Computed values

- pristine (0001) facet of β-phase Si$_3$N$_4$, surface Si atom (bonded to 3 N, and to F of the adsorbate; 0.4 Å below the adsorbate-free surface's top heavy atom; one of 2 alike) beside intact adsorbed SiF4, coverage 0.67 per nm²: r²SCAN+rVV10 (remark: the surface is metastable, as it has a lower form; partly dissociated, with a bond stretched by over 18%; at best metastable, as a reacted form is lower) smallest bond length d(Si–N) 1.60 Å, maximum bond distance r$_{max}$(Si–N) 1.85 Å, Si(surface)-F(adsorbate) bond distance 1.77 Å